DFT results

At the r²SCAN level, MgPt2 (Fd-3m) shows a mean atomic volume of 17.2 Å³/atom.
At the r²SCAN level, La2SnTe (C2/c) shows a mean atomic volume of 35.5 Å³/atom.
At the r²SCAN level, Ca3Ni4B4N3 (I4/mmm) shows a mean atomic volume of 11.1 Å³/atom.
At the r²SCAN level, MgP2 (P43212) shows a mean atomic volume of 23.1 Å³/atom.
According to r2SCAN+rVV10, rock-salt SrTe (Fm-3m) has a mean atomic volume of 37.0 Å³/atom.
At the r²SCAN level, Zr5S2 (C2/c) shows a mean atomic volume of 19.6 Å³/atom.
According to r2SCAN+rVV10, FeNbSe3 (P21/m) has a mean atomic volume of 22.0 Å³/atom.
At the r2SCAN+rVV10 level, YSb3Te6 (R3m) shows a mean atomic volume of 33.1 Å³/atom.
According to LDA, Hf3Zr5N8 (R-3m) has a mean atomic volume of 11.4 Å³/atom.
According to r²SCAN, Li2Cd2O3 (R-3m) has a mean atomic volume of 10.9 Å³/atom.
According to r2SCAN+rVV10, Ca2Zn3Ga5 (Ibam) has a mean atomic volume of 18.6 Å³/atom.
According to r²SCAN, CoRuO4 (Cmmm) has a mean atomic volume of 9.5 Å³/atom.
At the r2SCAN+rVV10 level, Pb2Y2O7 (Fd-3m) shows a mean atomic volume of 13.7 Å³/atom.
At the r²SCAN level, InZr4Te8 (R-3m) shows a mean atomic volume of 34.5 Å³/atom.
According to HSE06, Y3Ge6N11 (P4bm) has a mean atomic volume of 13.5 Å³/atom.
According to r2SCAN+rVV10, K2NbF6 (P-3m1) has a mean atomic volume of 14.8 Å³/atom.